Crystal	System	Theory	Remark	E_a,app (from the gas-phase reactant) [eV]
the reaction HI* → H* + I* on Mo(110) precovered with 6.2 I per nm²	1.12 nm² cell	RPBE//rev-vdW-DF2	any barrier to entering the layer is left out	0.76
reaction Ru(EtCp)2* → Ru(cyclo[C(CH2CH3)CCHCHCH])(EtCp)* + H* on Ru(10-15)	-	RPBE//rev-vdW-DF2	the barrier may be too low, as DFT didn't follow the whole path	0.31